r2SCAN+rVV10 run on tetragonal Ni2Co2Nb3Ta (No. 107), 1 + 1 superlattice finished: density of states N(E) averaged over approximately E_F ± 0.4 eV = 0.819 states/eV per atom
vdW-DF-cx run on tetragonal Al2ZnAg2Cu2Mn (No. 99), 1 + 1 superlattice finished: density of states N(E) averaged over approximately E_F ± 0.4 eV = 0.363 states/eV per atom, spin polarization near E_F = -23.15 %, maximum atom-resolved spin moment = 3.350 μB